{"compound": "Sc6CuAuIn4", "space_group": "I4/mmm, tetragonal", "system": "(001) in-plane biaxial strain of +3%", "method": "r²SCAN", "out-of-plane strain normal to (001) [%]": -4.349}
{"compound": "Ta5Rh", "space_group": "P4/mmm", "system": "+2% biaxial strain in the (001) plane", "method": "r²SCAN", "out-of-plane strain normal to (001) [%]": -2.165}
{"compound": "Z-phase TaCrN", "space_group": "P4/nmm, tetragonal", "system": "(001) in-plane biaxial strain of +0.75%", "method": "r²SCAN", "out-of-plane strain normal to (001) [%]": -0.405}
{"compound": "CaZnGa2Al", "space_group": "I-4m2, tetragonal", "system": "(001) in-plane biaxial strain of -1.5%", "method": "r²SCAN", "out-of-plane strain normal to (001) [%]": 0.624}
{"compound": "HfO2", "space_group": "P4_2/nmc, tetragonal", "system": "(001) in-plane biaxial strain of -2.4%", "method": "r²SCAN", "out-of-plane strain normal to (001) [%]": 1.201}
{"compound": "tetragonal YC2", "space_group": "I4/mmm", "system": "-2% biaxial strain in the (001) plane", "method": "r²SCAN", "out-of-plane strain normal to (001) [%]": 0.235}
{"compound": "AgAlSe2", "space_group": "P-4m2, tetragonal", "system": "(001) in-plane biaxial strain of +2.4%", "method": "r²SCAN", "out-of-plane strain normal to (001) [%]": -2.916}
{"compound": "HfTaIn4", "space_group": "P4/mmm", "system": "+2% biaxial strain in the (001) plane", "method": "r²SCAN", "out-of-plane strain normal to (001) [%]": -1.071}
{"compound": "CuAlTe2", "space_group": "I-42d, tetragonal", "system": "(001) in-plane biaxial strain of -0.8%", "method": "HSE", "out-of-plane strain normal to (001) [%]": 0.906}
{"compound": "BeCdSe2", "space_group": "P-4m2, tetragonal", "system": "(001) in-plane biaxial strain of +1%", "method": "r²SCAN", "out-of-plane strain normal to (001) [%]": -1.039}
{"compound": "Pd8TeS", "space_group": "P-4", "system": "-1.6% biaxial strain in the (001) plane", "method": "r²SCAN", "out-of-plane strain normal to (001) [%]": 2.521}
{"compound": "MgPtPd2", "space_group": "P4/mmm, tetragonal", "system": "(001) in-plane biaxial strain of +2%", "method": "r²SCAN", "out-of-plane strain normal to (001) [%]": -2.823}
{"compound": "Ti2Rh", "space_group": "I4/mmm, tetragonal", "system": "(001) in-plane biaxial strain of -3.6%", "method": "r²SCAN", "out-of-plane strain normal to (001) [%]": 4.171}
{"compound": "tetragonal scheelite BiVO4", "space_group": "I4_1/a, tetragonal", "system": "(001) in-plane biaxial strain of -2%", "method": "r²SCAN", "out-of-plane strain normal to (001) [%]": 2.279}
{"compound": "CsRbCaCl4", "space_group": "I4mm, tetragonal", "system": "(001) in-plane biaxial strain of -1.2%", "method": "r²SCAN", "out-of-plane strain normal to (001) [%]": 0.589}
{"compound": "Mg5S4Te", "space_group": "I-4m2", "system": "+1% biaxial strain in the (001) plane", "method": "r²SCAN", "out-of-plane strain normal to (001) [%]": -1.555}